DFT results

Ca3PN (Pnma) by r²SCAN → ε_inf 6.68, ε_0 − ε_∞ 14.9, refraction index 2.58, birefringence Δn 0.033, reflectance in the transparent region below the gap 0.195, electronic polarizability α_e 16.3 Å³ per formula unit
BeSO4 (I-4) by HSE06 → ε_inf 2.31, refraction index 1.52, birefringence Δn 0.007, reflectance in the transparent region below the gap 0.042, electronic polarizability α_e 5.06 Å³ per formula unit
K4I2O9 (P63/mmc) by HSE06 → ε_inf 2.53, refraction index 1.59, birefringence Δn 0.059, reflectance in the transparent region below the gap 0.052, electronic polarizability α_e 20.7 Å³ per formula unit
Ba(NH3)2(BH4)2 (Pnc2) by r²SCAN and r²SCAN+rVV10 (remark: has imaginary modes) → ε_inf 2.49, refraction index 1.58, birefringence Δn 0.009, reflectance in the transparent region below the gap 0.050, electronic polarizability α_e 14.4 Å³ per formula unit, ω_LO,max 3544 cm^-1
spinel HgAl2S4 by HSE06 → ε_inf 6.44, refraction index 2.54, birefringence Δn 0.000, reflectance in the transparent region below the gap 0.189, electronic polarizability α_e 21.1 Å³ per formula unit
La3NiInS7 (P63) by HSE06 → ε_inf 6.31, refraction index 2.51, birefringence Δn 0.049, reflectance in the transparent region below the gap 0.185, electronic polarizability α_e 43.2 Å³ per formula unit
Ba2Te2S5 (P-1) by r²SCAN and r²SCAN+rVV10 (remark: has imaginary modes) → ε_inf 7.53, refraction index 2.74, birefringence Δn 1.299, reflectance in the transparent region below the gap 0.217, electronic polarizability α_e 44.3 Å³ per formula unit, ω_LO,max 347 cm^-1
CaIrO3-type Al2O3 (Cmcm) by HSE06 → ε_inf 3.27, refraction index 1.81, birefringence Δn 0.019, reflectance in the transparent region below the gap 0.083, electronic polarizability α_e 4.20 Å³ per formula unit; vs experiment: Al2O3 (amorphous): electronic permittivity = 3.2; Al2O3 (phase not stated): refractive index = 1.76 (at 760 nm); Al2O3 (sapphire, R-3c): size of the birefringence = 0.008 (single crystal, at 1053 nm)
Ti3O3N2 (Cm) by HSE06 → ε_inf 6.90, refraction index 2.63, birefringence Δn 0.376, reflectance in the transparent region below the gap 0.201, electronic polarizability α_e 14.4 Å³ per formula unit
Sr2ZnAsP (Cmc21) by HSE06 → ε_inf 8.31, refraction index 2.88, birefringence Δn 0.087, reflectance in the transparent region below the gap 0.235, electronic polarizability α_e 21.9 Å³ per formula unit
SrGe6N8 (Imm2) by r²SCAN → ε_inf 5.01, ε_0 − ε_∞ 12.8, refraction index 2.24, birefringence Δn 0.052, reflectance in the transparent region below the gap 0.146, electronic polarizability α_e 27.8 Å³ per formula unit
Sr6ZrO8 (Fm-3m) by HSE06 → ε_inf 3.23, refraction index 1.80, birefringence Δn 0.000, reflectance in the transparent region below the gap 0.081, electronic polarizability α_e 26.5 Å³ per formula unit
MgTi2VO6 (R3) by r²SCAN+U and HSE06 → ε_inf 6.79, ε_0 − ε_∞ 19.0, refraction index 2.61, birefringence Δn 0.174, reflectance in the transparent region below the gap 0.198, electronic polarizability α_e 16.2 Å³ per formula unit
LaF3 (Pmmn) by r²SCAN → ε_inf 2.98, ε_0 − ε_∞ 17.9, refraction index 1.72, birefringence Δn 0.039, reflectance in the transparent region below the gap 0.071, electronic polarizability α_e 4.80 Å³ per formula unit; vs experiment: LaF3 (P-3c1): refractive index = 1.6 (single crystal, at 550 nm, birefringent)
NH4NiGa2(PO4)3·2H2O (C2/c) by r²SCAN+U and HSE06 (remark: has imaginary modes) → ε_inf 2.57, refraction index 1.60, birefringence Δn 0.034, reflectance in the transparent region below the gap 0.054, electronic polarizability α_e 23.4 Å³ per formula unit, ω_LO,max 3590 cm^-1
spinel Cu2GeO4 (I41/amd) by HSE06 → ε_inf 4.09, refraction index 2.02, birefringence Δn 0.215, reflectance in the transparent region below the gap 0.114, electronic polarizability α_e 9.17 Å³ per formula unit